DFT (PBEsol) run on monoclinic magnesium vanadium sulfide MgV2S6 in C2/m, -3% equibiaxial strain in (001) finished: average volume per atom = 21.4 Å^3/atom